DFT results

At the HSE06 level, vanadium on W's site beside a vacancy of Se in free-standing monolayer 2H-WSe2 (remark: not checked against measurements) shows a binding energy for neutral pair from neutral constituents (> 0 is attractive) of 0.10 eV.

According to r2SCAN+rVV10, free-standing puckered monolayer SnS with two neighboring sulfur vacancies in the same atomic plane (remark: the same atoms are lower as another defect; not checked against measurements) has a binding energy for neutral pair from neutral constituents (> 0 is attractive) of 0.33 eV.